Calculations on W on Hf's site in HfZrO4 (Pc) (an ordered alloy, in its lowest form at each charge) with r2SCAN (remark: the supercell may bias an open shell's anisotropy; not checked against measurements) yield a lowest principal value of the elastic dipole (positive if it expands the crystal) (charge 0) of -3.9 eV, a middle principal value of the elastic dipole (positive if it expands the crystal) (charge 0) of -2.8 eV and a highest principal value of the elastic dipole (positive if it expands the crystal) (charge 0) of -2.5 eV.
Calculations on the (-112) twin boundary in β-Ga2O3 with r2SCAN yield a shortest Ga-Ga distance of 2.68 Å, a shortest Ga-O distance of 1.77 Å and a shortest O-O distance of 2.53 Å.